Relaxed structures from a DFT study of a Si vacancy near the interface of pseudomorphic Ge on Si(001)

They can include metastable forms and reference structures, such as a clean host or a free molecule. Learned potentials proposed many of the starting structures, and made any amorphous part.

A periodic cell (Ge240Si239, charge -2), relaxed in HSE06:
479
Lattice="12.174 12.174 0 -12.174 12.174 0 0 0 33.8162" pbc="T T T"
Ge -0.611 1.828 0.7
Ge 3.042 3.045 0.7
Ge -1.827 5.48 0.7
Ge 1.825 6.697 0.7
Ge -6.696 7.914 0.699
Ge 5.477 7.916 0.7
Ge -3.044 9.132 0.7
Ge 9.129 9.134 0.7
Ge 0.607 10.35 0.699
Ge -7.914 11.566 0.7
Ge 4.258 11.568 0.699
Ge -4.262 12.784 0.7
Ge 7.91 12.785 0.699
Ge -0.61 14.002 0.7
Ge 3.042 15.219 0.7
Ge -5.48 16.437 0.7
Ge 6.694 16.437 0.7
Ge -1.827 17.655 0.7
Ge 1.826 18.871 0.7
Ge 0.607 22.524 0.7
Ge -0.002 0.002 2.167
Ge -1.219 3.654 2.167
Ge 2.433 4.871 2.167
Ge -6.087 6.089 2.167
Ge 6.086 6.089 2.167
Ge -2.435 7.306 2.167
Ge 1.216 8.524 2.166
Ge -7.305 9.739 2.167
Ge 4.867 9.742 2.167
Ge -3.653 10.958 2.167
Ge 8.52 10.96 2.167
Ge -0.001 12.176 2.166
Ge -8.524 13.392 2.166
Ge 3.65 13.393 2.167
Ge -4.871 14.61 2.167
Ge 7.302 14.611 2.167
Ge -1.218 15.829 2.167
Ge 2.434 17.045 2.167
Ge -2.435 19.481 2.166
Ge 1.217 20.697 2.167
Ge -3.046 3.046 3.63
Ge 0.607 4.262 3.629
Ge 4.259 5.48 3.628
Ge -4.261 6.698 3.63
Ge -0.609 7.914 3.629
Ge -9.131 9.132 3.63
Ge 3.041 9.133 3.63
Ge -5.479 10.349 3.629
Ge 6.693 10.351 3.629
Ge -1.827 11.567 3.63
Ge 10.346 11.568 3.63
Ge -10.35 12.784 3.63
Ge 1.824 12.786 3.629
Ge -6.697 14.001 3.628
Ge 5.476 14.002 3.63
Ge -3.045 15.22 3.628
Ge 0.607 16.438 3.629
Ge 4.26 17.654 3.63
Ge -4.262 18.873 3.628
Ge -0.609 20.09 3.63
Ge 1.214 2.437 5.093
Ge -3.654 4.871 5.095
Ge -0.002 6.088 5.093
Ge 3.649 7.306 5.092
Ge -4.869 8.524 5.094
Ge 7.303 8.525 5.092
Ge -1.217 9.741 5.093
Ge -9.741 10.958 5.093
Ge 2.432 10.96 5.093
Ge -6.088 12.175 5.092
Ge 6.084 12.177 5.094
Ge -2.435 13.395 5.092
Ge 9.737 13.394 5.094
Ge 1.216 14.612 5.093
Ge -7.307 15.827 5.09
Ge 4.869 15.829 5.095
Ge -3.652 17.047 5.09
Ge 0.001 18.264 5.093
Ge 3.652 19.48 5.094
Ge -1.218 21.916 5.093
Ge -0.612 1.828 6.559
Ge 3.042 3.044 6.556
Ge -1.827 5.478 6.558
Ge 1.824 6.695 6.558
Ge -6.696 7.915 6.558
Ge 5.475 7.916 6.554
Ge -3.041 9.132 6.558
Ge 9.128 9.134 6.556
Ge 0.607 10.35 6.559
Ge -7.914 11.567 6.556
Ge 4.256 11.569 6.557
Ge -4.261 12.785 6.555
Ge 7.91 12.786 6.558
Ge -0.61 14.005 6.558
Ge 3.041 15.222 6.558
Ge -5.48 16.437 6.551
Ge 6.694 16.437 6.56
Ge -1.827 17.656 6.556
Ge 1.826 18.873 6.559
Ge 0.607 22.524 6.558
Ge -0.003 0.002 8.022
Ge -1.222 3.653 8.025
Ge 2.43 4.868 8.022
Ge -6.089 6.089 8.025
Ge 6.083 6.087 8.015
Ge -2.436 7.304 8.022
Ge 1.215 8.522 8.021
Ge -7.305 9.741 8.02
Ge 4.863 9.741 8.019
Ge -3.649 10.959 8.019
Ge 8.52 10.96 8.02
Ge -0.001 12.179 8.021
Ge -8.524 13.392 8.019
Ge 3.65 13.396 8.022
Ge -4.868 14.614 8.015
Ge 7.303 14.611 8.025
Ge -1.216 15.833 8.022
Ge 2.436 17.048 8.025
Ge -2.435 19.482 8.019
Ge 1.217 20.698 8.022
Ge 0.607 4.254 9.489
Ge 4.259 5.477 9.482
Ge -4.261 6.696 9.488
Ge -0.609 7.911 9.487
Ge -9.131 9.136 9.486
Ge 3.04 9.129 9.487
Ge -5.474 10.349 9.479
Ge 6.688 10.352 9.479
Ge -1.825 11.572 9.487
Ge 10.345 11.565 9.486
Ge -10.348 12.78 9.485
Ge 1.823 12.789 9.487
Ge -6.694 14.004 9.476
Ge 5.475 14.005 9.488
Ge -3.044 15.224 9.483
Ge 9.129 15.216 9.493
Ge 0.608 16.447 9.489
Ge 4.26 17.659 9.493
Ge -4.266 18.871 9.476
Ge -0.612 20.095 9.485
Ge -4.874 8.523 10.948
Ge 7.295 8.522 10.935
Ge -1.217 9.741 10.947
Ge 2.432 10.96 10.947
Ge -6.08 12.178 10.935
Ge 6.088 12.178 10.948
Ge -7.309 15.823 10.945
Ge -3.65 17.052 10.946
Ge 1.213 2.426 10.954
Ge -3.659 4.869 10.956
Ge -0.004 6.082 10.951
Ge 3.645 7.299 10.951
Ge -9.744 10.956 10.952
Ge -2.431 13.402 10.951
Ge 9.741 13.389 10.956
Ge 1.218 14.619 10.951
Ge 4.873 15.831 10.956
Ge 0.001 18.275 10.954
Ge 3.647 19.486 10.956
Ge -1.216 21.918 10.952
Ge -0.601 1.796 12.427
Ge -1.826 5.466 12.417
Ge 1.822 6.68 12.42
Ge -6.7 7.926 12.418
Ge 5.473 7.914 12.407
Ge -3.044 9.129 12.408
Ge 9.114 9.132 12.394
Ge 0.607 10.35 12.414
Ge -7.9 11.569 12.394
Ge 4.258 11.572 12.408
Ge -4.259 12.787 12.407
Ge 7.915 12.774 12.417
Ge -0.608 14.021 12.42
Ge -9.128 15.198 12.413
Ge 3.041 15.234 12.418
Ge -5.48 16.437 12.402
Ge 6.694 16.437 12.432
Ge -1.832 17.677 12.414
Ge 1.815 18.905 12.428
Ge 0.607 22.524 12.423
Ge -1.214 3.631 13.874
Ge 2.428 4.843 13.88
Ge 6.085 6.086 13.869
Ge -2.44 7.297 13.871
Ge 1.213 8.516 13.872
Ge -7.328 9.75 13.875
Ge 4.868 9.745 13.868
Ge -3.654 10.956 13.868
Ge 8.542 10.951 13.875
Ge 0.001 12.185 13.872
Ge -8.535 13.365 13.876
Ge 3.655 13.403 13.872
Ge -4.87 14.614 13.869
Ge 7.316 14.602 13.885
Ge -1.213 15.857 13.88
Ge 2.429 17.069 13.874
Ge 6.072 18.273 13.885
Ge -2.424 19.51 13.877
Ge 1.211 20.718 13.917
Ge 0.004 24.33 13.916
Ge 4.258 5.47 15.329
Ge -4.26 6.684 15.339
Ge -0.61 7.89 15.334
Ge 3.04 9.136 15.328
Ge -5.484 10.35 15.322
Ge 6.699 10.35 15.322
Ge -1.826 11.564 15.328
Ge 1.824 12.81 15.334
Ge -6.697 13.987 15.319
Ge 5.475 14.016 15.339
Ge -3.043 15.23 15.329
Ge -4.263 18.886 15.319
Ge 0.612 4.2 15.35
Ge -9.164 9.271 15.374
Ge 10.377 11.43 15.373
Ge -10.294 12.65 15.375
Ge 9.157 15.171 15.353
Ge 0.602 16.5 15.351
Ge 4.232 17.703 15.354
Ge -0.665 20.225 15.376
Ge 1.232 2.335 16.787
Ge -3.643 4.84 16.791
Ge 0 6.047 16.79
Ge 3.644 7.302 16.79
Ge -4.881 8.519 16.792
Ge 7.31 8.533 16.797
Ge -1.218 9.728 16.789
Ge 2.433 10.972 16.789
Ge -6.095 12.167 16.797
Ge 6.095 12.181 16.792
Ge 9.783 13.306 16.787
Ge -2.429 13.398 16.79
Ge 1.214 14.653 16.79
Ge -7.31 15.811 16.792
Ge 4.857 15.86 16.791
Ge -3.649 17.063 16.792
Ge -0.017 18.365 16.788
Ge 3.606 19.568 16.788
Ge -10.047 10.853 17.05
Ge -0.913 22.024 17.051
Si -7.973 11.543 18.116
Si -2.986 21.33 18.116
Si -0.503 1.502 18.209
Si -1.793 5.359 18.199
Si 1.821 6.679 18.191
Si -6.719 7.936 18.197
Si 5.47 7.929 18.183
Si -3.036 9.088 18.191
Si 0.607 10.35 18.191
Si 4.251 11.611 18.191
Si -4.255 12.771 18.183
Si 7.934 12.764 18.197
Si -0.606 14.02 18.192
Si -9.135 15.18 18.195
Si 3.008 15.34 18.199
Si -5.48 16.437 18.187
Si 6.694 16.437 18.196
Si -1.824 17.693 18.195
Si 1.718 19.197 18.21
Si -1.155 3.456 19.508
Si 2.436 4.845 19.534
Si -6.095 6.101 19.533
Si 6.082 6.097 19.538
Si -2.415 7.233 19.529
Si 1.216 8.515 19.537
Si -7.323 9.78 19.533
Si 4.861 9.764 19.537
Si -3.646 10.935 19.537
Si 8.537 10.919 19.533
Si -0.001 12.185 19.537
Si -8.512 13.343 19.533
Si 3.63 13.466 19.529
Si -4.867 14.602 19.538
Si 7.31 14.598 19.532
Si -1.221 15.854 19.535
Si 2.37 17.242 19.509
Si -2.447 19.53 19.533
Si 1.042 21.229 19.502
Si 0.174 23.816 19.498
Si 0.609 4.21 20.881
Si 4.258 5.473 20.892
Si -4.258 6.683 20.89
Si -0.609 7.892 20.891
Si 3.04 9.136 20.892
Si -9.18 9.194 20.872
Si -5.484 10.345 20.889
Si 6.698 10.354 20.89
Si 10.396 11.504 20.871
Si -1.825 11.563 20.892
Si -10.352 12.699 20.869
Si 1.824 12.807 20.891
Si -6.699 13.991 20.889
Si 5.473 14.016 20.89
Si -3.043 15.226 20.892
Si 9.153 15.179 20.881
Si 0.605 16.489 20.882
Si 4.236 17.693 20.881
Si -4.26 18.883 20.889
Si -0.607 20.172 20.871
Si 1.22 2.379 22.222
Si -3.639 4.848 22.231
Si -0.002 6.054 22.233
Si 3.647 7.302 22.247
Si -4.867 8.52 22.242
Si -1.218 9.73 22.243
Si 2.433 10.969 22.244
Si 6.082 12.179 22.242
Si 9.765 13.348 22.221
Si -2.432 13.397 22.247
Si 1.217 14.645 22.234
Si -7.302 15.818 22.247
Si 4.855 15.851 22.231
Si -3.657 17.055 22.247
Si -0.005 18.319 22.223
Si 3.624 19.524 22.222
Si 7.292 8.525 22.255
Si -9.7 10.97 22.305
Si -6.077 12.174 22.255
Si -1.259 21.903 22.305
Si -0.605 1.81 23.596
Si -1.827 5.468 23.6
Si 1.819 6.681 23.596
Si -6.708 7.925 23.588
Si 5.469 7.912 23.609
Si -3.044 9.128 23.604
Si 9.099 9.125 23.645
Si 0.607 10.349 23.599
Si -7.884 11.574 23.645
Si 4.259 11.571 23.605
Si -4.255 12.787 23.609
Si 7.924 12.773 23.588
Si -0.604 14.018 23.596
Si -9.135 15.194 23.59
Si 3.042 15.231 23.601
Si -5.48 16.436 23.607
Si 6.695 16.436 23.587
Si -1.825 17.679 23.591
Si 1.82 18.889 23.597
Si 0.607 22.523 23.614
Si -6.091 6.093 24.943
Si 7.306 14.605 24.943
Si -1.216 3.64 24.953
Si 2.432 4.853 24.95
Si 6.082 6.086 24.966
Si -2.434 7.299 24.957
Si 1.214 8.516 24.953
Si -7.29 9.737 24.979
Si 4.863 9.742 24.964
Si -3.648 10.957 24.964
Si 8.505 10.962 24.979
Si 0.001 12.183 24.953
Si -8.512 13.398 24.981
Si 3.649 13.399 24.957
Si -4.867 14.613 24.966
Si -1.217 15.846 24.951
Si 2.431 17.059 24.954
Si -2.447 19.474 24.981
Si 1.215 20.702 24.972
Si 0 24.345 24.971
Si 0.607 4.255 26.315
Si 4.254 5.472 26.317
Si -4.266 6.697 26.311
Si -0.61 7.912 26.316
Si -9.128 9.132 26.325
Si 3.037 9.128 26.317
Si -5.468 10.347 26.331
Si 6.683 10.352 26.331
Si -1.822 11.57 26.317
Si 10.342 11.567 26.325
Si -10.347 12.784 26.326
Si 1.825 12.787 26.316
Si -6.689 14.008 26.333
Si 5.481 14.002 26.311
Si -3.039 15.227 26.317
Si 9.127 15.216 26.311
Si 0.608 16.443 26.315
Si 4.262 17.657 26.311
Si -4.27 18.864 26.333
Si -0.612 20.089 26.327
Si 1.216 2.436 27.682
Si -3.655 4.869 27.669
Si 0 6.084 27.673
Si 3.648 7.301 27.674
Si -4.863 8.519 27.683
Si 7.299 8.523 27.683
Si -1.216 9.741 27.674
Si -9.738 10.958 27.683
Si 2.431 10.958 27.674
Si -6.084 12.176 27.683
Si 6.078 12.18 27.682
Si -2.433 13.397 27.675
Si 9.734 13.394 27.679
Si 1.215 14.614 27.673
Si -7.304 15.831 27.687
Si 4.87 15.829 27.669
Si -3.655 17.042 27.687
Si -0.001 18.263 27.682
Si 3.655 19.478 27.679
Si -1.221 21.915 27.683
Si -0.613 1.828 29.037
Si 3.042 3.045 29.041
Si -1.829 5.478 29.031
Si 1.823 6.695 29.035
Si -6.693 7.913 29.038
Si 5.472 7.913 29.038
Si -3.039 9.13 29.038
Si 9.127 9.132 29.041
Si 0.607 10.349 29.036
Si -7.912 11.567 29.041
Si 4.254 11.568 29.038
Si -4.257 12.786 29.038
Si 7.909 12.786 29.038
Si -0.608 14.004 29.035
Si 3.044 15.22 29.031
Si -5.479 16.436 29.046
Si 6.695 16.436 29.032
Si -1.827 17.654 29.041
Si 1.828 18.87 29.037
Si 0.607 22.523 29.039
Si -0.002 0.002 30.396
Si -1.22 3.655 30.394
Si 2.433 4.871 30.397
Si -6.086 6.087 30.395
Si 6.085 6.09 30.4
Si -2.432 7.303 30.394
Si 1.216 8.522 30.394
Si -7.303 9.74 30.397
Si 4.865 9.741 30.395
Si -3.65 10.958 30.395
Si 8.518 10.959 30.397
Si -0.001 12.177 30.394
Si -8.523 13.392 30.398
Si 3.647 13.395 30.394
Si -4.87 14.609 30.4
Si 7.301 14.612 30.395
Si -1.218 15.828 30.397
Si 2.435 17.044 30.394
Si -2.436 19.48 30.398
Si 1.217 20.697 30.396
Si -3.046 3.046 31.754
Si 0.606 4.263 31.755
Si 4.259 5.48 31.757
Si -4.26 6.697 31.754
Si -0.608 7.913 31.755
Si -9.131 9.132 31.755
Si 3.041 9.132 31.755
Si -5.477 10.349 31.755
Si 6.692 10.35 31.755
Si -1.826 11.567 31.755
Si 10.345 11.568 31.755
Si -10.35 12.784 31.756
Si 1.823 12.786 31.755
Si -6.697 14 31.758
Si 5.475 14.003 31.754
Si -3.044 15.219 31.758
Si 0.609 16.436 31.755
Si 4.261 17.653 31.754
Si -4.262 18.873 31.758
Si -0.609 20.089 31.756
Si 1.215 2.437 33.109
Si -3.653 4.871 33.109
Si -0.001 6.088 33.11
Si 3.651 7.307 33.11
Si -4.869 8.523 33.108
Si 7.303 8.525 33.111
Si -1.218 9.74 33.108
Si -9.74 10.958 33.109
Si 2.433 10.959 33.108
Si -6.088 12.174 33.111
Si 6.084 12.176 33.108
Si -2.436 13.392 33.11
Si 9.737 13.394 33.109
Si 1.216 14.611 33.11
Si -7.306 15.827 33.111
Si 4.868 15.828 33.109
Si -3.653 17.046 33.111
Si 0 18.263 33.109
Si 3.652 19.479 33.109
Si -1.219 21.916 33.109
